HISS gives CaRu2GeAs in I4mm a calculated band-gap energy of 0.00 eV.
WC gives RbK4AuP2 (rubidium potassium gold phosphide) in R-3m a calculated band-gap energy of 1.02 eV.
r²SCAN gives HfSn2PtS8 (hafnium tin platinum sulfide) in C2/m (-3% equibiaxial strain in (100)) a calculated band-gap energy of 0.89 eV.
DD-RSH-CAM gives N2O in Pnma a calculated band-gap energy of 11.37 eV.